A neutral N vacancy in KBa7Hf8N16 (R-3m) (N-rich) was studied in r2SCAN, where its defect formation enthalpy ΔHf equals -0.84 eV.
Within r2SCAN+U+rVV10, Cu4O5 (C2) is found to have a total magnetic moment per atom of 0.00 μB/atom.